When Sn₂Se₃ (space group P3̄m1) is calculated with the bands' velocities (r2SCAN, with PBEsol's spin-orbit correction), the plasma energy ħω_p calculated with r2SCAN, including any SOC shift is 2.54 eV.